First-principles data

We ran r2SCAN on V13S24 (R-3) and found that its weighted surface energy of the Wulff shape is 0.31 J m-2, its area fraction of the dominant facet family in the Wulff shape is 55 %, its flatness of the Wulff construction is 1.69, its elongation of the equilibrium crystal habit is 1, its Wulff shape sphericity Ψ is 0.87 and its formation energy of a 5-nanometer particle is -1.026 eV/atom.